DFT (r2SCAN) run on MgYAl4 (space group P-3m1) finished: formation energy = -0.3 eV atom⁻¹
DFT (PBEsol) run on tetragonal VIr2Zn (space group P4/mmm), +2% isotropic strain within the (001) plane finished: volume per atom = 14 Å^3/atom
hybrid DFT (HSE06) run on orthorhombic InGa3P2Sb2 (space group Amm2) (remark: without LO-TO splitting) finished: maximum zone-center phonon frequency (no LO-TO splitting) = 327 cm^-1
DFT (r2SCAN) run on Ti4In2CO (space group P-3m1) finished: formation energy = -1.1 eV atom⁻¹
DFT (PBEsol) run on 2H-ScCuO2 (space group P63/mmc), -1% uniaxial strain along [0001] finished: calculated bandgap energy = 2.4 eV [lab value: unstrained ScCuO2 (phase not stated): optical gap 3.3 eV]
DFT (r2SCAN) run on Cu2SbTe (space group Amm2) finished: calculated bandgap energy = 0.0 eV
r²SCAN+D3(BJ) run on Na2ClI (space group I-42d) finished: direction-averaged hole mass mh (harmonic mean) = 6.334 mₑ
PBEsol+DMFT run on MnPbAl2 (space group I4/mmm), on the lattice of MnGaAl2 finished: maximum long-time d-shell magnetic moment in the paramagnetic phase = 1.636 μB, largest instantaneous d-shell moment m_inst = 2.364 μB, mass enhancement m*/m = 3.080
PBEsol+SOC run on cubic KAg3TiSe4 (space group P-43m) finished: B0 = 36 GPa
MACE-MPA-0 (machine-learned potential) run on orthorhombic TaW2Mo (space group Imm2) (remark: without LO-TO splitting) finished: maximum zone-center phonon frequency (no LO-TO splitting) = 229 cm^-1
DFT (r2SCAN) run on tetragonal CsSrH2F (space group P4/mmm) (remark: without LO-TO splitting) finished: maximum zone-center phonon frequency (no LO-TO splitting) = 1049 cm^-1
DFT (PBEsol) run on tetragonal BaRu2SiP (space group I4mm) finished: volume per atom = 19 Å^3/atom
hybrid DFT (HSE06) run on orthorhombic Ga2Al3P4As (space group Imm2), -1.2% isotropic strain within the (010) plane finished: calculated minimum vertical band gap = 2.131 eV
SCAN run on tetragonal Al2PtPd (space group P4/mmm), lattice fixed to that of Mg2PtPd finished: calculated bandgap energy = 0.0 eV
PET-OMat-S (machine-learned potential) run on BaSr2CaS4 (space group P2/m) finished: B0 = 48 GPa
PET-OMAD-S (machine-learned potential) run on Mg6IrRh2Cu3 (space group C2/m) finished: volume per atom = 15 Å^3/atom
GFN1-xTB (tight binding) run on InAl4PAs4 (space group R3m), +2% biaxial strain in the (0001) plane finished: E_strained − E_unstrained = 6.214 meV/atom, direction-averaged in-plane stress σip (positive for tension) = 2.163 GPa
LAK run on MgAlNS (space group P4/mmm) finished: volume per atom = 13 Å^3/atom
DFT (r2SCAN) run on tetragonal Bi2O2Se (space group I4/mmm) finished: frequency of the lowest Γ-point optical mode (negative values denote imaginary frequencies) = 18.97 cm^-1
MVS run on hexagonal CrSnO2 (space group P63/mmc) finished: mean density of states in a window of roughly ±0.2 eV centred on EF = 0.099 states/eV per atom, spin polarization near EF = 5.55 %, highest spin magnetic moment among all atomic sites = 2.969 μB
DFT (PBEsol) run on cubic Ba2TlTaO6 (space group Fm-3m), -1.6% uniaxial deformation along [001] finished: frequency of the lowest Γ-point optical mode (negative values denote imaginary frequencies) = -119.8 cm^-1
DFT (PBEsol) run on Sr4Se3Te (space group I4/mmm), on the lattice of Ba4Se3Te finished: low-frequency dielectric constant = 21
DFT-LDA run on cubic Co8N (space group Fm-3m), sheared by +3% between the [001] and [110] axes finished: magnetization M = 1.2 μ_B/atom
DFT (PBEsol) run on KScSe2 (space group P-3m1) finished: formation energy = -1.6 eV atom⁻¹